First-principles data

Rh thermal ALD on Rh(211) (precursor: RhCp(1,3-butadiene), reactant: H<sub>2</sub>O), doses: 10 Pa for 2 s then 100 Pa for 10 s, with 5 s purges by a mean-field microkinetic model on r2SCAN+rVV10//rev-vdW-DF2 (worse than guessing on published processes) (remark: this model missed its lab check; every site acts as a step edge in the model; the precursor already loosens a ligand as it lands; the model has no sink for the precursor's carbon, so any that stays limits growth; the slab's lower magnetic state isn't used) → lowest temperature of the ALD window (scanned from 50 to 400 °C) 250 °C
InGaZnO<sub>4</sub> (amorphous, quench rate = 270 K/ps), O atom (bonded to 1 Ga and 3 Zn; 2.86 Å from the defect) at an O vacancy holding two H (charge 0; as two H on metals; the missing O was bonded to 3 Zn; nearest metals Zn at 1.6 Å, Zn at 2.1 Å, Zn at 2.3 Å, Zn at 3.1 Å and In at 3.7 Å) by r²SCAN (remark: not checked against measurements; a learned potential made the glass; with the core hole its sign may differ) → initial-state O 1s binding-energy shift (relative to its element's mean in the defect-free film) 0.06 eV, initial-state O 1s binding-energy shift (relative to the same atom without the defect) 0.16 eV
F-for-O substitution in amorphous Ga-Zn oxide with 5 Ga to every 1 Zn, O site, originally CN = 3 with r(O–Ga) = 1.83, 1.86, 1.93 Å, E<sub>C</sub> − E<sub>F</sub> = 0, w.r.t. ½F<sub>2</sub> and ½O<sub>2</sub> by HSE (remark: a learned potential made the glass; not checked against measurements; one site in one model) → formation energy (charge +1) 0.66 eV
product complex of the gas-phase reaction CoCp(CO)2 + SiCl(OSiH3)3 → CoCl(CO)2 + Si(OSiH3)3(cyclo[CHCHCHCHCH]), singlet; second reactant: a molecular model of a chloride; surface modeled: silica by ωB97X-D3(BJ) → Si-C distance (bond that the reaction forms) 1.88 Å, Si-C Mayer bond order (bond that the reaction forms) 0.98
a-In–Ga–Zn–O with cation ratio In:Ga:Zn = 2:1:1, O atom (bonded to 3 In and 1 Ga at 1.95 to 2.44 Å), non-defective cell, melt-quench realization 4 by LAK on r2SCAN geometries (remark: such values missed their lab check; a learned potential made the glass) → quadrupole coupling C_Q of ¹⁷O 2.84 MHz
freestanding monolayer h-BN with W substituted at the N site by r2SCAN+rVV10 (remark: depends on the cell's size; not checked against measurements) → formation energy when neutral (from bcc W and N2 gas) 11.61 eV
amorphous indium gallium oxide with an atomic In:Ga ratio of 1:1, O atom (neighbours Ga at 1.88 Å (which has 4 O), In at 2.05 Å (5 O), In at 2.23 Å (6 O); 2.46 Å from the defect) at an O vacancy (charge +1; the missing O was bonded to 1 In and 2 Ga; nearest metals Ga at 1.7 Å, Ga at 2.0 Å, In at 2.3 Å, In at 3.5 Å and In at 3.5 Å) by r²SCAN (remark: not checked against measurements; a learned potential made the glass; this form is never the stable one in HSE06) → isotropic ¹⁷O hyperfine coupling -63.4 MHz, principal ¹⁷O hyperfine value (smallest in size) -52.7 MHz, principal ¹⁷O hyperfine value (middle in size) -53.5 MHz, principal ¹⁷O hyperfine value (largest in size) -84.0 MHz
a parallel bilayer of MoSe2 in AbA AbA stacking, at -2% biaxial strain, sites lettered from the bottom, anions in capitals by HSE06-D3(BJ) on r2SCAN+rVV10 geometries (remark: not checked against measurements; sensitive to the layer spacing, which this method didn't relax) → energy relative to AbA BcB stacking 126.66 meV per unit cell
amorphous Ta2O5 with 4.7 OH per nm², carrying the product of MoCl5 → MoCl4* + Cl* (with one of the surface's O pulled off it and onto the Mo in the product's settled form), reaction MoOCl4* + H2 → MoHOCl3* + HCl, 1.27 nm² cell, gas at 10 Pa by transition-state theory on optB88-vdW//r2SCAN+rVV10 (remark: not checked against measurements; one patch of a glass that a learned potential made; the precursor's own reaction is doubtful; the reference surface relaxed to a lower form; the slab has a lower form) → Arrhenius activation energy of the reaction from the adsorbed state (250 °C) 1.21 eV, log10 of the rate constant of the reaction from the adsorbed state in s⁻¹ (250 °C) -1.6, log10 of the reverse rate constant in s⁻¹ (250 °C) 9.8, Arrhenius activation energy of desorption of the gaseous product (250 °C) 0.39 eV, log10 of the rate constant of desorption of the gaseous product in s⁻¹ (250 °C) 11.4, log10 of the reaction probability per collision (250 °C) -13.9
free-standing (-111) slab of monoclinic (P21/c) ZrO<sub>2</sub> with 5 cation layers, 2 × (O → 2 F) per face per cell, cell area 44 Å² by r2SCAN+rVV10 (remark: not checked against measurements) → mean bond length of O bound to 3 cations (at the face with the lower vacuum level) 2.10 Å, mean Bader charge of O bound to 3 cations (at the face with the lower vacuum level) -1.30 e, mean bond length of O bound to 4 cations (at the face with the lower vacuum level) 2.20 Å, mean Bader charge of O bound to 4 cations (at the face with the lower vacuum level) -1.34 e
amorphous Ga-Zn oxide (Ga:Zn = 1:1), O atom (bonded to 2 Ga and 1 Zn; 3.91 Å from the defect) at interstitial H (charge -1; as H on metal; nearest metals Ga at 1.6 Å, Ga at 2.2 Å, Ga at 3.0 Å, Zn at 3.1 Å and Zn at 3.3 Å) by r²SCAN (remark: not checked against measurements; a learned potential made the glass; usually not the lowest form at this charge; without the cell's charged background, about 0.2 eV higher per unit of positive charge; with the core hole its sign may differ) → initial-state O 1s binding-energy shift (relative to its element's mean in the defect-free film) -0.14 eV, initial-state O 1s binding-energy shift (relative to the same atom without the defect) -0.24 eV
thermal ALD of molybdenum films on Mo(110) from MoCl<sub>5</sub>, with HCHO as the second reactant, doses: 10 Pa for 2 s then 100 Pa for 10 s, with 5 s purges by a mean-field microkinetic model on RPBE//rev-vdW-DF2 (worse than guessing on published processes) (remark: this model missed its lab check; saturation is unsure, as dense layers rebuild the surface; no growth of Mo, with solid C favoured; that may be false, as this functional puts deposition too far uphill; not yet steady) → net Mo growth per cycle (400 °C) -0.011 atoms/nm²
the gas-phase dissociative ionization e⁻ + MoO(NMe2)2 → MoO(NMe2)⁺ + NMe2 + 2 e⁻ by r2SCAN-D4//ωB97X-D3(BJ) (remark: not checked against measurements) → thermochemical threshold energy at 0 K 10.30 eV
wurtzite ZnO with Ca on 50% of the cation sites, stress-free, one quasi-random Zn24Ca24O48 cell, uniform polarization reversal through the layered hexagonal structure by HSE06 on r2SCAN+rVV10 geometries → calculated band gap (at the transition state) 3.45 eV
gas-phase dissociative ionization e⁻ + Co(CO)(NO)(CNMe) → Co(NO)(CNMe)⁺ + CO + 2 e⁻, CNMe: methyl isocyanide by B2GP-PLYP-D3(BJ)//ωB97X-D3(BJ) (remark: not checked against measurements; a ground state's spin is unsure) → thermochemical threshold energy at 0 K 8.24 eV
aqueous-phase scission of the aluminum–oxygen bond in AlF<sub>2</sub>(H<sub>2</sub>O)-OAl(OH)<sub>2</sub>(H<sub>2</sub>O) (a molecular model for Al<sub>2</sub>O<sub>3</sub>) by the OH⁻ ion, explicit solvation by 3 extra waters, 1 molar etchant, hydrolytic mechanism by LC-ωPBE-D3(BJ)/SMD//B3LYP-D4 (remark: this method missed its lab check; the change with temperature is unreliable; the metal has fewer neighbors than in many solids, so may react far more easily than its film; the metal may hold too few waters; ωB97M-V's barriers on metals are below measured ones; forms with a further bridge, which can be much lower, were left out) → log10 of the Eyring rate per bond in s⁻¹ (80 °C, 1 mol/L of etchant) 10.1